{"compound": "Zr3Pd2Zn7", "space_group": "#12", "system": "W_Zr defect (15-fold site), 1/9 substitution", "method": "r2SCAN", "substitution energy E_sub [eV]": 1.21}
{"compound": "HfZrPtSe6", "space_group": "#8", "system": "2D form, 2L", "method": "LAK", "ionization potential [eV]": 5.69}
{"compound": "CsKCdPb", "space_group": "#40", "system": "Ga_Pb defect, 1/8 substitution", "method": "PBEsol", "cell spin magnetic moment [μB]": 1, "largest local magnetic moment (spin contribution) [μB]": 0.136}
{"compound": "CrGeO4", "space_group": "#109", "method": "WC", "magnetization M [μB per atom]": 0.33}
{"compound": "ordered Ti5Ge1.5Si1.5", "space_group": "#38", "method": "r2SCAN", "DOS near EF (about ±0.4 eV) [states/eV per atom]": 0.651}
{"compound": "LiCo6Ge6(10-11) slab", "space_group": "#191", "system": "11.2 Å slab", "method": "HSE06", "remark": "doubtful: it includes the strain energy of another functional's geometry", "surface energy [J m-2]": 1.88}
{"compound": "YRhTe", "space_group": "#216", "method": "GW (G0W0@HSE06)", "calculated energy band gap [eV]": 0.82}
{"compound": "Sr2GeSe4", "space_group": "#40", "system": "Bi_Se defect (3-fold site), 1/16 substitution", "method": "PBEsol", "cell spin magnetic moment [μB]": 1, "largest local magnetic moment (spin contribution) [μB]": 0.272}
{"compound": "Ba4Sr3CaTe8", "space_group": "#166", "method": "r2SCAN", "CBM effective mass [mₑ]": 0.37}
{"compound": "Mn3Fe4(100) slab", "space_group": "#107", "system": "4.9 Å slab", "method": "PBEsol", "remark": "doubtful", "surface energy [J m-2]": 3.40}
{"compound": "CaGa2SnO6", "space_group": "#148", "method": "G0W0+BSE", "BSE refractive index at 589 nm": 1.924}
{"compound": "V2TiO5(001) slab", "space_group": "#63", "system": "4.9 Å slab", "method": "r2SCAN", "remark": "doubtful: the result may have an error that comes from the set-up or the analysis", "largest local magnetic moment (spin contribution) [μB]": 1.430}
{"compound": "gallium(II) oxide", "space_group": "#71", "method": "r2SCAN", "calculated energy band gap [eV]": 2.34}
{"compound": "InAsS3", "system": "P_As defect in a sheet, 1/4 substitution", "method": "PBEsol", "substitution energy E_sub [eV]": 0.18}
{"compound": "Sn2GeSSe5", "space_group": "Cm", "method": "r2SCAN+D3(BJ)", "compression modulus [GPa]": 35}
{"compound": "Ru3NiAl6", "space_group": "#38", "system": "V_Ru× defect (next to 9 Al, 4 Ni and 1 Ru), 30 atoms per supercell, pure elements as reference", "method": "HSE06", "remark": "doubtful: it includes the strain energy of another functional's geometry", "formation enthalpy [eV]": 1.95}